First-principles data

Q: What does PW6B95-D3(BJ)//ωB97X-D3(BJ) give for the initial complex formed by RhCl(PF3)2 and Si2H6 en route to Rh(SiH3)(PF3)2 and SiH3Cl via gas-phase silylation (2S+1 = 1) (remark: not checked against measurements)?
A: The enthalpy at 298 K relative to the separated reactants is -127.8 kJ/mol.